Simulation summary

When Ag3 Sc3 Te8 V1 (R-3m, rhombohedral) is calculated with DFT-PBEsol, the DOS within ~0.4 eV of E<sub>F</sub> is 0.415 states/eV per atom, the near-E<sub>F</sub> spin polarization is 49.72 % and the largest atomic spin magnetic moment is 1.785 μ_B.
When Ge8 Mo1 V3 (Immm, orthorhombic) is calculated with DFT-r2SCAN, the DOS within ~0.4 eV of E<sub>F</sub> is 0.406 states/eV per atom.